ScTaRh2 (space group P4/mmm); r2SCAN meta-GGA; ε′(633 nm): -0.83; imaginary part of the relative permittivity at 633 nm: 18
Ag6Au2Ga (space group C2/m); r2SCAN meta-GGA; ΔEf: -0.02 eV atom⁻¹
Ag5O2(PO4)2 (space group P-1); r2SCAN meta-GGA; bulk modulus B0: 59 GPa
BeCdSi2P4 (space group I-4); r2SCAN meta-GGA; beryllium electric field gradient (Vzz): 0.138 ×10²¹ V/m²; electric field gradient asymmetry η at the beryllium nucleus: 0.00; absolute value of the nuclear quadrupole coupling constant of beryllium: 0.177 MHz; highest Be NQR frequency: 0.088 MHz; cadmium electric field gradient (Vzz): 0.64 ×10²¹ V/m²; electric field gradient asymmetry η at the cadmium nucleus: 0.00
Cs2UO4 (space group I4/mmm); r2SCAN with spin–orbit coupling; VB spin splitting: 0.00 meV; α (VB spin splitting): 0.00 eV Å; conduction-band spin splitting: 0.00 meV; conduction band spin splitting parameter αc: 0.00 eV Å
MgSn3 (space group I4/mmm); r2SCAN meta-GGA; unscreened Drude plasma energy: 8.64 eV; lowest unscreened intraband plasma energy over electric-field directions: 8.26 eV; energy of the lowest plasmon mode: 13.26 eV; plasmonic quality factor −ε1/ε2 at 633 nm: 1.3; fraction of incident sunlight absorbed by an opaque specimen: 16 %; visible transmittance T_vis at a film thickness of 10 nm: 10 %
Ba8Pt3Ag2 (space group C2/m); r2SCAN meta-GGA; worst-axis resistivity scaling figure of merit ρ0 × λ: 60.8 ×10⁻¹⁶ Ω m²
La3YBi5 (space group P63/mcm); r2SCAN+rVV10; plasma frequency: 3.45 eV; Fermi-surface rms average of vF: 6.54 ×10⁵ m/s; ρ0λ product: 29.7 ×10⁻¹⁶ Ω m²; lowest plasma frequency ωp: 2.15 eV; plasma frequency along the direction where it is highest: 5.14 eV; product of resistivity and electron mean free path along the most favourable axis: 13.9 ×10⁻¹⁶ Ω m²
Cs2TcF7 (space group C2/c); r2SCAN meta-GGA; electron effective mass for density of states calculations: 28 m0; effective density of states for electrons at T = 300 K: 3.7e+21 cm⁻³; separation between the lowest conduction band and the next one of the same spin: 0.05 eV; m*_DOS,h: 27 m0; effective DOS Nv (T = 300 K): 3.4e+21 cm⁻³; energy separation to the next valence band of the same spin: 0.07 eV
ScNi2Ge (space group P63/mmc); r2SCAN meta-GGA; average Bader volume of Sc: 10.4 Å^3; average Bader volume of Ni: 14.6 Å^3; average Bader volume of Ge: 16.9 Å^3
BaRh2IrGa4 (space group R-3m); r2SCAN meta-GGA; V/N: 18.8 Å³ per atom
PrPd2As2 (space group I4/mmm); r2SCAN meta-GGA; arsenic electric field gradient (Vzz): 15.1 ×10²¹ V/m²; electric field gradient asymmetry η at the arsenic nucleus: 0.00; absolute value of the nuclear quadrupole coupling constant of arsenic: 114 MHz; highest As NQR frequency: 56.8 MHz